Simulation summary

PBEsol run on Heusler TiFe2Sn finished: reflectance (589 nm) = 53.71 %, refractive index n (λ = 193 nm) = 1.765
HSE06+BSE run on Be4SO3 (#74) finished: reflectance (589 nm) = 10.43 %, refractive index n (λ = 589 nm) = 1.954
PBEsol run on Y2LuAlN (P4/mmm) finished: reflectance (589 nm) = 57.99 %, refractive index n (λ = 589 nm) = 3.939, extinction coefficient at 589 nm = 3.621, refractive index n (λ = 193 nm) = 1.259, extinction coefficient at 193 nm = 1.585
PBEsol run on Al3GaSe2S2Te2 (#1) finished: reflectance (589 nm) = 26.45 %, refractive index n (λ = 589 nm) = 3.116, extinction coefficient at 589 nm = 0.079, refractive index n (λ = 193 nm) = 1.927, extinction coefficient at 193 nm = 2.113
HLE17 run on AuAgF6 (#148), Hg incorporated on the Au sublattice, 1 of 4 replaced (remark: doubtful: the moment doesn't fit the electron count, so bands are partly filled on this k-mesh) finished: reflectance (589 nm) = 45.20 %, refractive index n (λ = 589 nm) = 1.204, extinction coefficient at 589 nm = 1.982, refractive index n (λ = 193 nm) = 0.808, extinction coefficient at 193 nm = 0.044
MS-PBEl run on InAg6Al (#123) finished: reflectance (589 nm) = 77.48 %, extinction coefficient at 589 nm = 3.955, refractive index n (λ = 193 nm) = 1.088, extinction coefficient at 193 nm = 1.530
N12 run on SnGe2Si2C (#8) finished: reflectance (589 nm) = 41.57 %, refractive index n (λ = 589 nm) = 4.310, extinction coefficient at 589 nm = 1.144, refractive index n (λ = 193 nm) = 1.022, extinction coefficient at 193 nm = 2.663
PBEsol run on Na2ZrTeO6 (#148), Ta incorporated on the Zr sublattice, 1 of 4 replaced finished: reflectance (589 nm) = 11.37 %, refractive index n (λ = 589 nm) = 2.017, extinction coefficient at 589 nm = 0.027, refractive index n (λ = 193 nm) = 1.618, extinction coefficient at 193 nm = 1.014
r²SCAN+D3(BJ) run on ZrW2MoS8 (#25) finished: reflectance (589 nm) = 32.96 %, refractive index n (λ = 589 nm) = 3.557, refractive index n (λ = 193 nm) = 2.280, extinction coefficient at 193 nm = 2.219
PBEsol run on hexagonal gallium nitride, Hf incorporated on the Ga sublattice, 1 of 18 replaced finished: reflectance (589 nm) = 14.07 %, refractive index n (λ = 589 nm) = 2.199, extinction coefficient at 589 nm = 0.041, refractive index n (λ = 193 nm) = 2.622
r²SCAN+D3(BJ) run on Ta3NbSeS11 (Pm) finished: reflectance (589 nm) = 39.02 %, refractive index n (λ = 589 nm) = 4.104, extinction coefficient at 589 nm = 0.934, refractive index n (λ = 193 nm) = 1.937, extinction coefficient at 193 nm = 2.249
TPSS run on YLu2AlN (#123) finished: reflectance (589 nm) = 56.31 %, refractive index n (λ = 589 nm) = 3.857, extinction coefficient at 589 nm = 3.424, refractive index n (λ = 193 nm) = 1.153, extinction coefficient at 193 nm = 1.672
SCAN run on Sr4SnS5 (#87) (remark: doubtful) finished: reflectance (589 nm) = 24.71 %, refractive index n (λ = 589 nm) = 1.326, extinction coefficient at 589 nm = 1.278
PBEsol run on PdNi2AuIn6 (#6) finished: reflectance (589 nm) = 59.73 %, refractive index n (λ = 589 nm) = 3.457, extinction coefficient at 589 nm = 3.804, refractive index n (λ = 193 nm) = 0.945, extinction coefficient at 193 nm = 1.949
r²SCAN run on Zr2TiFe2Cu (I4/mmm) finished: reflectance (589 nm) = 52.75 %, refractive index n (λ = 589 nm) = 3.569, extinction coefficient at 589 nm = 3.056, refractive index n (λ = 193 nm) = 0.971, extinction coefficient at 193 nm = 2.549
r²SCAN+D3(BJ) run on ZrTeSe4 (P2/m), Sc substituting for Zr, 1 in 4 finished: reflectance (589 nm) = 44.14 %, refractive index n (λ = 589 nm) = 3.795, extinction coefficient at 589 nm = 2.045, refractive index n (λ = 193 nm) = 0.999, extinction coefficient at 193 nm = 1.668
r²SCAN run on Pt4CoCuAl6 (#139) finished: reflectance (589 nm) = 49.83 %, refractive index n (λ = 589 nm) = 2.622, extinction coefficient at 589 nm = 2.791, refractive index n (λ = 193 nm) = 2.012, extinction coefficient at 193 nm = 1.738
PBEsol run on Ir10CoAu (#12) finished: reflectance (589 nm) = 75.87 %, refractive index n (λ = 589 nm) = 2.877, refractive index n (λ = 193 nm) = 0.995
r²SCAN run on WPd3Au (#8) finished: reflectance (589 nm) = 61.65 %, refractive index n (λ = 589 nm) = 5.101, extinction coefficient at 589 nm = 3.998, refractive index n (λ = 193 nm) = 1.128, extinction coefficient at 193 nm = 1.821
HSE06+BSE run on barium aluminate (#11) finished: reflectance (589 nm) = 10.26 %, refractive index n (λ = 589 nm) = 1.942 [measured: BaAl2O4 (P63): refractive index = 1.683 (at 589 nm)]
PBEsol run on NiAl6 (#148) finished: reflectance (589 nm) = 73.60 %, refractive index n (λ = 589 nm) = 2.978, extinction coefficient at 589 nm = 5.413, refractive index n (λ = 193 nm) = 0.379, extinction coefficient at 193 nm = 2.367
r²SCAN run on La4Cu6ZnCdSn8 (#121) finished: reflectance (589 nm) = 55.72 %, refractive index n (λ = 589 nm) = 3.312, extinction coefficient at 589 nm = 3.366, refractive index n (λ = 193 nm) = 1.099, extinction coefficient at 193 nm = 2.233
HSE06 run on Ba4SnS5 (#87) (remark: doubtful) finished: reflectance (589 nm) = 24.32 %, extinction coefficient at 589 nm = 0.026
PBEsol run on chalcopyrite cadmium germanium arsenide finished: reflectance (589 nm) = 39.42 %, refractive index n (λ = 589 nm) = 3.471, extinction coefficient at 589 nm = 1.711, refractive index n (λ = 193 nm) = 1.152, extinction coefficient at 193 nm = 2.346 [measured: refractive index = 3.55 (chalcopyrite, at 10600 nm)]